Calculated properties

Zn4Ag3 in I4/mmm, no. 139 | HISS | density of states N(E) averaged over approximately EF ± 0.2 eV 0.203 states/eV per atom
GaAl2As2Bi in Cm, no. 8, on the lattice of GaAl2As2Sb | HSE06 hybrid DFT | calculated direct gap Eg,dir 1.049 eV